Computed values

crystal & space group & theory & remark & net magnetic moment μ [μ_B/atom] \\
\hline
lanthanum arsenide La$_{4}$As$_{3}$ & I4/mmm & r2SCAN+rVV10 & - & 0.00 \\
rhodium tin silicide Rh$_{5}$SnSi$_{2}$ & I4/mcm & GGA-PBEsol & - & 0.00 \\
ice XI (H$_{2}$O) & - & optB86b-vdW & - & 0.00 \\
Sr$_{4}$CrTiV$_{2}$O$_{12}$ & Cmmm & r2SCAN+U & - & 0.00 \\
rubidium lead fluoride RbPbF$_{3}$ & Amm2 & r2SCAN+rVV10 & - & 0.00 \\
ZnAlAsS & R3m & HSE & - & 0.00 \\
lithium magnesium tantalum oxide LiMgTaO$_{3}$ & Imm2 & r2SCAN+rVV10 & - & 0.00 \\
Y3Pt3InSb2 & Imm2 & r²SCAN & - & 0.00 \\
silver copper vanadium oxide AgCuVO$_{4}$ & Pnma & r2SCAN+U & - & 0.00 \\
hafnium tantalum antimonide HfTaSb & Pnma & r²SCAN & - & 0.00 \\
calcium technetium germanide CaTc$_{2}$Ge$_{2}$ & Imma & r²SCAN & - & 0.00 \\
magnesium molybdenum oxide Mg$_{2}$MoO$_{4}$ & Fd$\bar{3}$m & r²SCAN & - & 0.00 \\
niobium vanadium oxide Nb$_{5}$V$_{4}$O$_{12}$ & Pmn2$_{1}$ & r2SCAN+U & - & 0.00 \\
Dy2S3 & R-3c & r²SCAN & 4f moments left out & 0.00 \\
intermetallic Ca$_{6}$NiIn & P2$_{1}$/m & r²SCAN & - & 0.00 \\
CsGe$_{2}$Br$_{5}$ & P1 & r2SCAN+rVV10 & - & 0.00 \\